Computed values

A sheet of WS2 (two layers, parallel, S over S) was studied in PBEsol0, where its conduction band minimum below the vacuum level equals 3.41 eV.

A 2D sheet of GaInS₂ (bilayer, 0° twist, S atop In) was studied in r²SCAN+D3(BJ) (remark: doubtful), where its conduction band minimum below the vacuum level equals 4.83 eV.

A 2D sheet of CdCl₂ (bilayer, 0° twist, Cl atop Cd) was studied in rev-vdW-DF2, where its conduction band minimum below the vacuum level equals 4.55 eV.

Within PBE+D3(BJ), a 2D sheet of SnS₂ (bilayer, 180° twist, S on top of Sn) is found to have a conduction band minimum below the vacuum level of 5.30 eV.

A 2D sheet of WTe₂ was studied in rev-vdW-DF2, where its conduction band minimum below the vacuum level equals 3.79 eV.

A 2D sheet of GeBiSbSe₄ was studied in LDA (remark: doubtful), where its conduction band minimum below the vacuum level equals 5.05 eV.

A sheet of InS was studied in HSE06, where its conduction band minimum below the vacuum level equals 4.16 eV.

Within PBE+D3, a 2D sheet of GaTe (2L, θ = 180°, Te atop Te) is found to have a conduction band minimum below the vacuum level of 3.89 eV.